chalcopyrite BeSiAs2(110) surface by the study of adsorption in HSE06+D4 (starting from r²SCAN's structures) → adsorption energy of O by HSE06+D4 -0.04 eV, adsorption energy of S by HSE06+D4 -0.38 eV, adsorption energy of O less that of S by HSE06+D4 0.341 eV
Sr2BeP2 (strontium beryllium phosphide) (Cmc2_1), (130) surface by the study of adsorption in HSE06+D4 (starting from r²SCAN's structures) → adsorption energy of O by HSE06+D4 -0.76 eV, adsorption energy of S by HSE06+D4 -1.34 eV, adsorption energy of O less that of S by HSE06+D4 0.575 eV
Cr5B3 (I4/mcm), (213) surface by the study of adsorption in HSE06+D4 (starting from r²SCAN's structures) → adsorption energy of O by HSE06+D4 -1.99 eV, adsorption energy of N by HSE06+D4 -2.31 eV, adsorption energy of N less that of O by HSE06+D4 -0.32 eV
MgCd2Te3 (magnesium cadmium telluride) (Cc), (010) surface by the study of adsorption in HSE06+D4 (starting from r²SCAN+rVV10's structures) → adsorption energy of O by HSE06+D4 1.57 eV, adsorption energy of S by HSE06+D4 0.33 eV, adsorption energy of O less that of S by HSE06+D4 1.237 eV
BeP2 (beryllium phosphide) (C2/c), (11-1) surface by the study of adsorption in HSE06+D4 (starting from r²SCAN's structures) → adsorption energy of O by HSE06+D4 -0.38 eV, adsorption energy of S by HSE06+D4 -0.28 eV, adsorption energy of O less that of S by HSE06+D4 -0.093 eV
Pd7Se2 (P21/c), (012) surface by the study of adsorption in HSE06+D4 (starting from r²SCAN's structures) → adsorption energy of O by HSE06+D4 2.01 eV
Ce2Ni2Rh4B (I4/mmm), (101) surface by the study of adsorption in HSE06+D4 (starting from r²SCAN's structures) → adsorption energy of O by HSE06+D4 -0.85 eV, adsorption energy of N by HSE06+D4 -0.09 eV, adsorption energy of N less that of O by HSE06+D4 0.76 eV
Sc2GeSe(10-14) surface (R-3m) by the study of adsorption in HSE06+D4 (starting from r²SCAN's structures) → adsorption energy of O by HSE06+D4 -0.81 eV
Ti3GeC2(10-10) surface (P6_3/mmc) by the study of adsorption in HSE06+D4 (starting from r²SCAN's structures) → adsorption energy of O by HSE06+D4 -0.86 eV
WAlSi (tungsten aluminum silicide) (P3_212), (11-21) surface by the study of adsorption in HSE06+D4 (starting from r²SCAN's structures) → adsorption energy of O by HSE06+D4 -1.31 eV
Nb2NiSi2 (Immm), (121) surface by the study of adsorption in HSE06+D4 (starting from r²SCAN's structures) → adsorption energy of O by HSE06+D4 -1.27 eV
BaCu2Te2 (barium copper telluride) (Pnma), (001) surface by the study of adsorption in HSE06+D4 (starting from r²SCAN+rVV10's structures) (remark: at this coverage) → adsorption energy of O by HSE06+D4 1.34 eV, adsorption energy of S by HSE06+D4 0.26 eV, adsorption energy of O less that of S by HSE06+D4 1.071 eV
ZnSiAsP(102) surface (I2_12_12_1), slab: large by the study of adsorption in HSE06+D4 (starting from r²SCAN's structures) → adsorption energy of O by HSE06+D4 0.09 eV, adsorption energy of S by HSE06+D4 -0.52 eV, adsorption energy of O less that of S by HSE06+D4 0.61 eV
Si2BP(101) surface (I-42d) by the study of adsorption in HSE06+D4 (starting from r²SCAN's structures) → adsorption energy of O by HSE06+D4 -2.11 eV
La10Te19 (lanthanum telluride) (P4_2/n), (001) surface by the study of adsorption in HSE06+D4 (starting from r²SCAN+rVV10's structures) → adsorption energy of O by HSE06+D4 0.62 eV, adsorption energy of S by HSE06+D4 -0.26 eV, adsorption energy of O less that of S by HSE06+D4 0.877 eV
TaV5C4 (tantalum vanadium carbide) (C2/m), (11-2) surface by the study of adsorption in HSE06+D4 (starting from r²SCAN's structures) → adsorption energy of O by HSE06+D4 -2.55 eV
Cu2HgSnTe3Se(001) surface (Cm) by the study of adsorption in HSE06+D4 (starting from r²SCAN+rVV10's structures) (remark: on one of two sides that nearly tie) → adsorption energy of O by HSE06+D4 1.81 eV, adsorption energy of S by HSE06+D4 0.71 eV, adsorption energy of O less that of S by HSE06+D4 1.101 eV
ScSbSe3 (P21/m), (10-1) surface by the study of adsorption in HSE06+D4 (starting from r²SCAN+rVV10's structures) → adsorption energy of O by HSE06+D4 1.16 eV, adsorption energy of S by HSE06+D4 0.33 eV, adsorption energy of O less that of S by HSE06+D4 0.83 eV
Ti4GaN2 (titanium gallium nitride) (Cmcm), (130) surface by the study of adsorption in HSE06+D4 (starting from r²SCAN's structures) → adsorption energy of O by HSE06+D4 -2.66 eV
Al8BiAs7 (aluminum bismuth arsenide) (F-43m), (110) surface by the study of adsorption in HSE06+D4 (starting from r²SCAN's structures) → adsorption energy of O by HSE06+D4 -0.35 eV, adsorption energy of S by HSE06+D4 -0.53 eV, adsorption energy of O less that of S by HSE06+D4 0.176 eV
AuGeAs(100) surface (C2) by the study of adsorption in HSE06+D4 (starting from r²SCAN+rVV10's structures) → adsorption energy of O by HSE06+D4 1.26 eV, adsorption energy of S by HSE06+D4 -0.11 eV, adsorption energy of O less that of S by HSE06+D4 1.365 eV
tetragonal BaTiO3(210) surface (P4mm) by the study of adsorption in HSE06+D4 (starting from r²SCAN's structures) → adsorption energy of O by HSE06+D4 2.79 eV
La2ThB6C3(0001) surface (R-3m) by the study of adsorption in HSE06+D4 (starting from r²SCAN's structures) → adsorption energy of O by HSE06+D4 -2.649 eV
Zr2B (zirconium boride) (I4/m), (100) surface by the study of adsorption in HSE06+D4 (starting from r²SCAN's structures) → adsorption energy of O by HSE06+D4 -3.48 eV
In4As3P (P-43m), (100) surface by the study of adsorption in HSE06+D4 (starting from r²SCAN+rVV10's structures) → adsorption energy of O by HSE06+D4 0.49 eV, adsorption energy of S by HSE06+D4 -0.96 eV, adsorption energy of O less that of S by HSE06+D4 1.455 eV
Nb3Pd intermetallic (Pm-3n), (211) surface by the study of adsorption in HSE06+D4 (starting from r²SCAN's structures) → adsorption energy of O by HSE06+D4 -3.101 eV
AgGeSiP3(010) surface (Cc) by the study of adsorption in HSE06+D4 (starting from r²SCAN's structures) → adsorption energy of O by HSE06+D4 0.03 eV, adsorption energy of S by HSE06+D4 -0.38 eV, adsorption energy of O less that of S by HSE06+D4 0.41 eV
Hf2CoGe2 (C2/m), (20-1) surface by the study of adsorption in HSE06+D4 (starting from r²SCAN's structures) → adsorption energy of O by HSE06+D4 -1.82 eV
Mg3ZnTe4 (magnesium zinc telluride) (P-43m), (100) surface by the study of adsorption in HSE06+D4 (starting from r²SCAN+rVV10's structures) → adsorption energy of O by HSE06+D4 0.83 eV, adsorption energy of S by HSE06+D4 0.14 eV, adsorption energy of O less that of S by HSE06+D4 0.692 eV
chalcopyrite CdSnP2 (I-42d), (110) surface by the study of adsorption in HSE06+D4 (starting from r²SCAN+rVV10's structures) → adsorption energy of O by HSE06+D4 0.74 eV, adsorption energy of S by HSE06+D4 -0.12 eV, adsorption energy of O less that of S by HSE06+D4 0.861 eV
Zn5Te4Se (I-4), (120) surface by the study of adsorption in HSE06+D4 (starting from r²SCAN+rVV10's structures) → adsorption energy of O by HSE06+D4 1.95 eV, adsorption energy of S by HSE06+D4 0.49 eV, adsorption energy of O less that of S by HSE06+D4 1.463 eV
MgHg2Te3 (magnesium mercury telluride) (Cc), (010) surface by the study of adsorption in HSE06+D4 (starting from r²SCAN+rVV10's structures) → adsorption energy of O by HSE06+D4 1.42 eV, adsorption energy of S by HSE06+D4 0.38 eV, adsorption energy of O less that of S by HSE06+D4 1.038 eV